Computed values

* Ga_Si near the a-SiO<sub>2</sub>/a-InGaZnO<sub>4</sub> interface, 1.0 Å into the amorphous SiO2 from interface 2, at a site bonded to 4 O: TASK (remark: one site in one model; involves a charge at which the stack's own anions bond to each other; the same calculation in HSE06 missed its lab check) (+1/-1) charge transition level above the a-InGaZnO<sub>4</sub> VBM 0.01 eV